First-principles data

Crystal; Symmetry; Theory; Bulk modulus [GPa]
Nb2PdAu; P4/mmm; r²SCAN; 200
Mg4N12P6Te; No. 217; r²SCAN; 153